{"formula": "Y2AuAl8", "sg": "P4/mmm", "xc": "r2SCAN", "R(450 nm) [%]": 62, "R(550 nm) [%]": 57, "R(633 nm) [%]": 53, "R(650 nm) [%]": 53}
{"formula": "Ti₃Ni₄Ga₂", "sg": "P-3m1", "xc": "r2SCAN", "⟨q_Bader⟩(Ti) [e]": 1.26, "⟨q_Bader⟩(Ni) [e]": -0.82, "⟨q_Bader⟩(Ga) [e]": -0.25}
{"formula": "Sc₂CuZn₅", "sg": "Cmcm", "xc": "r2SCAN", "CIELAB lightness L*": 81, "redness (a*)": 2, "CIELAB b*": 18, "C* value in CIELAB color space": 19}
{"formula": "NaCu2ThCl8", "sg": "P-1", "xc": "r2SCAN+rVV10", "magnetic moment [μB per atom]": 0.00}
{"formula": "Mg₈ZnGa₂", "sg": "Immm", "xc": "r2SCAN", "Im ε_inter at ħω = 0.5 eV": 67, "Im ε_inter at ħω = 0.75 eV": 46, "Im ε_inter at ħω = 1 eV": 44, "Im ε_inter at ħω = 1.25 eV": 42, "Im ε_inter at ħω = 1.5 eV": 59, "Im ε_inter at ħω = 2 eV": 37}
{"formula": "WCl6", "sg": "P-3m1", "xc": "r2SCAN+rVV10", "conduction-band density-of-states effective mass [m₀]": 1.3, "effective conduction band density of states (300 K) [cm⁻³]": 3.8e+19, "gap to the next-higher conduction band [eV]": 0.12, "effective mass of holes [m₀]": 2.7, "hole density-of-states effective mass [m₀]": 3.7, "effective density of states at the valence band edge at 300 K [cm⁻³]": 1.8e+20}
{"formula": "SrIrGe₂Si", "sg": "I4mm", "xc": "r2SCAN", "⟨q_Bader⟩(Sr) [e]": 1.39, "⟨q_Bader⟩(Ir) [e]": -1.48, "⟨q_Bader⟩(Ge) [e]": -0.02, "⟨q_Bader⟩(Si) [e]": 0.13}
{"formula": "RbKPaCl₆", "sg": "P-31c", "xc": "r2SCAN+rVV10", "volume per atom [Å3/atom]": 35.3}
{"formula": "CrRu₅", "sg": "Cm", "xc": "r2SCAN", "nearest-neighbour Cr–Ru distance [Å]": 2.60, "minimum Ru–Ru interatomic distance [Å]": 2.63}
{"formula": "Na₂Ca₃PaTe₆", "sg": "C2/m", "xc": "r2SCAN+rVV10", "E_hull [meV per atom]": 9, "cohesive energy [eV per atom]": 4.10, "mass per unit volume [g/cm3]": 5.05, "E_form (SOC) [eV per atom]": -1.529}
{"formula": "Ca₂MgGa₆", "sg": "P-3m1", "xc": "r2SCAN", "R(450 nm) [%]": 65, "R(550 nm) [%]": 64, "R(633 nm) [%]": 63, "R(650 nm) [%]": 65}
{"formula": "HoTl", "sg": "Pm-3m", "xc": "r2SCAN", "elastic tensor component C11 [GPa]": 73.2, "elastic tensor component C12 [GPa]": 57.4, "elastic tensor component C44 [GPa]": 35.2}
{"formula": "LiYRuH₆", "sg": "F-43m", "case": "99Ru Mössbauer spectrum", "xc": "r2SCAN", "Ru isomer shift relative to Ru metal [mm/s]": -0.06, "quadrupole coupling eQV_zz at the Ru site [mm/s]": 0.00}
{"formula": "Ba2PdO4", "sg": "I4/mmm", "xc": "r2SCAN", "mean Bader atomic volume of barium [Å^3]": 23.0, "mean Bader atomic volume of palladium [Å^3]": 10.8, "mean Bader atomic volume of oxygen [Å^3]": 13.1}
{"formula": "CaRuIrP₂", "sg": "P3₂21", "xc": "r2SCAN", "elastic shear modulus [GPa]": 60.1, "modulus of elasticity [GPa]": 159, "transverse contraction ratio": 0.32, "mass per unit volume [g/cm3]": 7.45, "B [GPa]": 149, "A^U": 0.10}
{"formula": "C₁₂H₁₂CuN₂O₂S", "sg": "P-1", "xc": "r2SCAN+rVV10", "hole mass mh at 20 degrees from [1−10] [m₀]": 20, "[10−1] hole mass [m₀]": 26}